Simulation summary

We ran r2SCAN+rVV10 on amorphous B59H41 at 1.820 g/cm³ (remark: a learned potential made the glass) and found that its Young's modulus is 163.471 GPa, its mean coordination is 6.222, its mean bond length is 1.762 Å, its formation energy is 0.068 eV/atom and its pressure is 13.195 GPa.

We ran r2SCAN+rVV10 on a-C74H26 (at.%, 2.023 g/cm3) (remark: a learned potential made the glass) and found that its Young's modulus is 170.017 GPa, its mean coordination is 3.191, its mean bond length is 1.438 Å, its formation energy is 0.300 eV/atom and its pressure is 5.026 GPa.

When a-Si64C11H25 (at.%, 2.160 g/cm3) is calculated with r2SCAN+rVV10 (remark: a learned potential made the glass), the Young's modulus is 98.413 GPa, the mean bond length is 2.262 Å, the formation energy is 0.180 eV/atom and the pressure is 1.046 GPa.

We ran r2SCAN+rVV10 on a-Si27C55N11H7 (at.%, 2.098 g/cm3) (remark: a learned potential made the glass) and found that its Young's modulus is 139.030 GPa, its mean coordination is 3.313, its mean bond length is 1.724 Å, its formation energy is 0.238 eV/atom and its pressure is -1.257 GPa.

We ran r2SCAN+rVV10 on a-B45C40N15 (2.790 g/cm3) (remark: a learned potential made the glass) and found that its Young's modulus is 414.464 GPa, its mean coordination is 3.776, its mean bond length is 1.568 Å, its formation energy is 0.025 eV/atom and its pressure is 8.976 GPa.

When a-Si17C57N14H12 (at.%, 3.048 g/cm3) is calculated with r2SCAN+rVV10 (remark: a learned potential made the glass), the Young's modulus is 376.724 GPa, the mean coordination is 3.595, the mean bond length is 1.629 Å, the formation energy is 0.133 eV/atom and the pressure is 18.663 GPa.

We ran r2SCAN+rVV10 on amorphous Si85H8C7 at 2.114 g/cm³ (remark: a learned potential made the glass) and found that its Young's modulus is 97.546 GPa, its mean bond length is 2.322 Å, its formation energy is 0.296 eV/atom and its pressure is -2.687 GPa.

We ran r2SCAN+rVV10 on a-Si62B22C10N6 (at.%, 2.080 g/cm3) (remark: a learned potential made the glass) and found that its Young's modulus is 110.070 GPa, its mean bond length is 2.096 Å, its formation energy is 0.270 eV/atom and its pressure is -4.348 GPa.

We ran r2SCAN+rVV10 on amorphous C80H15B5 at 1.950 g/cm³ (remark: a learned potential made the glass) and found that its Young's modulus is 189.132 GPa, its mean coordination is 3.139, its mean bond length is 1.458 Å, its formation energy is 0.420 eV/atom and its pressure is 0.828 GPa.

We ran r2SCAN+rVV10 on amorphous Si69N24H7 at 2.191 g/cm³ (remark: a learned potential made the glass) and found that its Young's modulus is 111.458 GPa, its mean coordination is 3.675, its mean bond length is 2.130 Å, its formation energy is -0.221 eV/atom and its pressure is -4.003 GPa.

When a-Si40N30H30 (at.%, 2.287 g/cm3) is calculated with r2SCAN+rVV10 (remark: a learned potential made the glass), the Young's modulus is 109.298 GPa, the mean bond length is 1.859 Å, the formation energy is -0.519 eV/atom and the pressure is 1.588 GPa.

We ran r2SCAN+rVV10 on a-C91H9 (at.%, 3.464 g/cm3) (remark: a learned potential made the glass) and found that its Young's modulus is 980.042 GPa, its mean coordination is 3.898, its mean bond length is 1.502 Å, its formation energy is 0.581 eV/atom and its pressure is 43.599 GPa.

We ran r2SCAN+rVV10 on a-Si35C32H33 (at.%, 1.834 g/cm3) (remark: a learned potential made the glass) and found that its Young's modulus is 82.070 GPa, its mean bond length is 1.895 Å, its formation energy is 0.043 eV/atom and its pressure is -1.782 GPa.

When amorphous Si90N10 at 2.335 g/cm³ is calculated with r2SCAN+rVV10 (remark: a learned potential made the glass), the Young's modulus is 120.127 GPa, the mean bond length is 2.279 Å, the formation energy is 0.095 eV/atom and the pressure is -1.429 GPa.

When amorphous C64H36 at 2.759 g/cm³ is calculated with r2SCAN+rVV10 (remark: a learned potential made the glass), the Young's modulus is 537.459 GPa, the mean coordination is 3.812, the mean bond length is 1.497 Å, the formation energy is 0.340 eV/atom and the pressure is 39.368 GPa.

We ran r2SCAN+rVV10 on a-Si77B7C16 (at.%, 2.183 g/cm3) (remark: a learned potential made the glass) and found that its Young's modulus is 118.973 GPa, its mean bond length is 2.204 Å, its formation energy is 0.334 eV/atom and its pressure is -5.013 GPa.

When a-Si59N9H32 (at.%, 2.355 g/cm3) is calculated with r2SCAN+rVV10 (remark: a learned potential made the glass), the Young's modulus is 104.250 GPa, the mean coordination is 3.896, the mean bond length is 2.186 Å, the formation energy is 0.061 eV/atom and the pressure is 7.014 GPa.

When a-Si5B53C26H16 (at.%, 2.004 g/cm3) is calculated with r2SCAN+rVV10 (remark: a learned potential made the glass), the Young's modulus is 185.045 GPa, the mean coordination is 4.600, the mean bond length is 1.737 Å, the formation energy is 0.235 eV/atom and the pressure is -3.515 GPa.

We ran r2SCAN+rVV10 on a-Si45C55 (at.%, 2.660 g/cm3) (remark: a learned potential made the glass) and found that its Young's modulus is 268.925 GPa, its mean bond length is 1.904 Å, its formation energy is 0.268 eV/atom and its pressure is -12.575 GPa.

We ran r2SCAN+rVV10 on a-C83H17 (at.%, 1.867 g/cm3) (remark: a learned potential made the glass) and found that its Young's modulus is 158.744 GPa, its mean coordination is 3.117, its mean bond length is 1.440 Å, its formation energy is 0.409 eV/atom and its pressure is -0.069 GPa.

When a-Si17C83 (at.%, 2.499 g/cm3) is calculated with r2SCAN+rVV10 (remark: a learned potential made the glass), the Young's modulus is 268.193 GPa, the mean coordination is 3.364, the mean bond length is 1.631 Å, the formation energy is 0.567 eV/atom and the pressure is -0.936 GPa.

When a-Si18C56N5H21 (at.%, 2.207 g/cm3) is calculated with r2SCAN+rVV10 (remark: a learned potential made the glass), the Young's modulus is 169.247 GPa, the mean coordination is 3.460, the mean bond length is 1.678 Å, the formation energy is 0.164 eV/atom and the pressure is 0.098 GPa.

We ran r2SCAN+rVV10 on a-C95H5 (at.%, 3.186 g/cm3) (remark: a learned potential made the glass) and found that its Young's modulus is 782.107 GPa, its mean coordination is 3.791, its mean bond length is 1.525 Å, its formation energy is 0.549 eV/atom and its pressure is 11.832 GPa.

We ran r2SCAN+rVV10 on a-Si82C5H13 (at.%, 2.339 g/cm3) (remark: a learned potential made the glass) and found that its Young's modulus is 106.842 GPa, its mean bond length is 2.306 Å, its formation energy is 0.250 eV/atom and its pressure is 2.340 GPa.